Computed values

Within r2SCAN, Ti-doped polar orthorhombic ZrO2 (Pca2₁) with Ti on 6.25% of cation sites ((001) film, -3% biaxial strain, Zr30Ti2O64 SQS cell, single domain, axis 1 = long axis, axis 3 ∥ P (fluorite reference)) (remark: not checked against measurements) is found to have a C44 of 89 GPa, a C55 of 99 GPa and a C66 of 149 GPa.
Within transition-state theory on rev-vdW-DF2//r2SCAN+rVV10 (no better than guessing on published processes), the initial uptake of SiH2I2 after the inhibitor aniline (100 Pa; a full layer wherever it stays) on uncovered TiN(100) vs. amorphous Si3N4 functionalized with NH2 at 4.3/nm² and NH at 4.3/nm² (gas-phase precursor at a pressure of 10 Pa) (remark: this method missed its lab check on sticking probabilities; first steps on ideal surfaces, not a film's selectivity; one patch of a glass that a learned potential made; the limits are for a further step that takes 1 s or no time; the slab has a lower form; this approach missed its lab check on selectivity; uptake on TiN(100) is rough) is found to have a log₁₀ of uptake rate on TiN(100) over Si3N4 (lower limit, 250 °C) of -20.3, a log₁₀ of uptake rate on TiN(100) over Si3N4 (lower limit, 400 °C) of -18.2, a log₁₀ of uptake rate on TiN(100) over Si3N4 (lower limit, 550 °C) of -16.9, an upper bound on log10(r_TiN(100)/r_Si3N4) at 250 °C of -11.5, an upper bound on log10(r_TiN(100)/r_Si3N4) at 400 °C of -8.4 and an upper bound on log10(r_TiN(100)/r_Si3N4) at 550 °C of -6.5.